Simulation summary

Task: estimate the optB88-vdW//r2SCAN+rVV10 result for the reaction [C2H5S]* + HfCp(NMe2)3 → NMe2* + [C2H5S]Hf(C5H5)(NMe2)2 (HfCp(NMe2)3 = (cyclopentadienyl)tris(dimethylamido)hafnium) at a full inhibitor layer of diethyl sulfide (bound by Et2S → C2H5S* + C2H5*; 2.5 per nm²) on clean (0001) facet of Ru (1.57 nm² cell) (remark: not checked against measurements).
Answer: TS energy relative to separated reactants 1.88 eV, activation energy from the adsorbed state 2.98 eV, energy change of reaction from isolated reactants to adsorbed products 0.75 eV and E(separated products) − E(separated reactants) 1.78 eV

Q: What does optB88-vdW//r2SCAN+rVV10 give for the reaction Ru(tmm)(CO)3 → Ru(tmm)(CO)2* + CO* (Ru(tmm)(CO)3 = tricarbonyl(trimethylenemethane)ruthenium) at a full inhibitor layer of acetic acid (bound by AcOH → C2H3O2* + ½ H2; 5.6 per nm²) on bare TiN(100) (1.78 nm² cell) (remark: not checked against measurements; from a constrained structure, not a true saddle; its electronic state is in doubt)?
A: The TS energy relative to separated reactants is 2.81 eV, the activation energy from the adsorbed state is 3.42 eV and the increase in TS energy caused by the inhibitor, relative to the uninhibited surface, each at its best site is 3.38 eV.

Q: What does r2SCAN+rVV10 give for the reaction Si-N + H2 → Si-H + H-N of one molecule with one Si-N bond in SiBCN (amorphous, 8 at% H, model formula Si28B24N54C8H10) (at one 1.77 Å bond picked as typical, with the attacked Si bonded to 4 N, and the leaving N to 1 B and 2 Si at angles of 110° and 130° to the bond) (remark: barely checked against measurements; the glass is a bond-switching model; this glass's gap and easiest reactions may be those of defects; probably about 0.2 eV too low, to judge by coupled cluster on molecules; the highest of 2 saddles; the attacked bond doesn't fully break)?
A: The transition-state energy relative to the gas-phase molecule and pristine glass is 2.71 eV and the Ea (from the molecule's lowest state next to the bond) is 2.88 eV.

Task: estimate the rev-vdW-DF2//r2SCAN+rVV10 result for the reaction Ru(tmm)(CO)3 → Ru(tmm)(CO)2* + CO* (Ru(tmm)(CO)3 = tricarbonyl(trimethylenemethane)ruthenium) on clean (110) facet of Mo (1.12 nm² cell) (remark: r2SCAN+rVV10 missed its lab check on barriers; a lower path may exist).
Answer: TS energy relative to separated reactants -4.75 eV

Q: What does r2SCAN+rVV10 give for the reaction MoO2Cl2 → MoO2Cl* + Cl* at a full inhibitor layer of aniline (bound by aniline → aniline*; 0.9 per nm²) on amorphous Al2O3 with 7.2 F per nm² (1.11 nm² cell) (remark: not checked against measurements; from a constrained structure, not a true saddle; one patch of a glass that a learned potential made; the constraint may raise the top; the slab has a lower form)?
A: The TS energy relative to separated reactants is -0.43 eV and the activation energy from the adsorbed state is 0.59 eV.

Q: What does r2SCAN+rVV10 give for the reaction [C7H17NO2Si]H* + Hf(NMe2)4 → [C7H17NO2Si]Hf(NMe2)3* + HNMe2 (Hf(NMe2)4 = tetrakis(dimethylamido)hafnium) at a full inhibitor layer of (3-aminopropyl)triethoxysilane (bound by APTES + H* → SiC7H18NO2* + C2H6O; 1.4 per nm²) on amorphous SiO2 with 4.1 OH/nm² (1.45 nm² cell) (remark: not checked against measurements; a higher saddle may lie on the way; one patch of a glass that a learned potential made; the slab has a lower form)?
A: The TS energy relative to separated reactants is -0.24 eV and the activation energy from the adsorbed state is 0.51 eV.

Task: estimate the optB88-vdW//r2SCAN+rVV10 result for the reaction HfCl4 → HfCl3* + Cl* at a full inhibitor layer of butanethiol (bound by BuSH → C4H9S* + H*; 4.4 per nm²) on bare NiSi(010), in the setting Pnma, whose b is the shortest axis (1.13 nm² cell) (remark: not checked against measurements; from a constrained structure, not a true saddle; the slab has a lower form).
Answer: TS energy relative to separated reactants 0.22 eV, activation energy from the adsorbed state 1.02 eV and increase in TS energy caused by the inhibitor, relative to the uninhibited surface, each at its best site 1.48 eV

Task: estimate the r2SCAN+rVV10 result for the reaction Mo(NMe2)4 → C8H23MoN4* + H* (by C-H scission; Mo(NMe2)4 = tetrakis(dimethylamido)molybdenum) at a full inhibitor layer of butanethiol (bound by BuSH → C4H9* + S* + ½ H2; 2.7 per nm²), less one molecule per cell, on clean (110) facet of W (1.48 nm² cell) (remark: not checked against measurements; an unconfirmed saddle).
Answer: TS energy relative to separated reactants -0.49 eV, activation energy from the adsorbed state 0.69 eV and increase in TS energy caused by the inhibitor, relative to the uninhibited surface, each at its best site 3.90 eV

Q: What does ωB97M-V//r2SCAN+rVV10 give for the reaction O-H* + HfCl4 → O-HfCl3* + HCl at a full inhibitor layer of 2,2,6,6-tetramethyl-3,5-heptanedione (enol) (bound by Hthd + OH* → C11H19O2* + H2O; 1.7 per nm²) on amorphous HfO2 with 6.7 OH/nm² (1.19 nm² cell) (remark: not checked against measurements; a surface atom is drawn up, over an unknown barrier; an unconfirmed saddle; one patch of a glass that a learned potential made)?
A: The TS energy relative to separated reactants is 0.43 eV, the activation energy from the adsorbed state is 0.98 eV and the increase in TS energy caused by the inhibitor, relative to the uninhibited surface, each at its best site is 2.04 eV.

Task: estimate the r2SCAN+rVV10 result for the reaction Si-N + H2O → Si-OH + H-N of one molecule with one Si-N bond in amorphous phase of Si2N2O (mean over 3 typical bonds) (remark: barely checked against measurements; a learned potential made the glass; probably about 0.2 eV too low, to judge by coupled cluster on molecules; at some sites the attacked bond doesn't fully break).
Answer: transition-state energy relative to the gas-phase molecule and pristine glass 2.29 eV

Q: What does rev-vdW-DF2//r2SCAN+rVV10 give for the reaction N-H* + HfCl4 → N-HfCl3* + HCl at a full inhibitor layer of butanoic acid (bound by nPrCOOH + NH2* → C4H7O2* + NH3; 4.3 per nm²), less one molecule per cell, on amorphous Si3N4 with 4.3 NH2 and 4.3 NH per nm² (1.16 nm² cell) (remark: not checked against measurements; its edge-sharing tetrahedra may be unusually reactive; one patch of a glass that a learned potential made; the slab has a lower form)?
A: The TS energy relative to separated reactants is 0.38 eV, the activation energy from the adsorbed state is 1.60 eV, the increase in TS energy caused by the inhibitor, relative to the uninhibited surface, each at its best site is 1.45 eV, the energy change of reaction from isolated reactants to adsorbed products is -0.20 eV and the E(separated products) − E(separated reactants) is -0.11 eV.

Task: estimate the rev-vdW-DF2 on r2SCAN+rVV10 geometries result for the reaction B-N + H2 → B-H + H-N of one molecule with one B-N bond in a-BN (sp²) (at one 1.46 Å bond picked as typical, with the attacked B bonded to 3 N, and the leaving N to 3 B at angles of 119° and 129° to the bond) (remark: barely checked against measurements; the glass is a bond-switching model; probably about 0.2 eV too low, to judge by coupled cluster on molecules; the attacked bond doesn't fully break).
Answer: transition-state energy relative to the gas-phase molecule and pristine glass 1.88 eV and Ea (from the molecule's lowest state next to the bond) 2.06 eV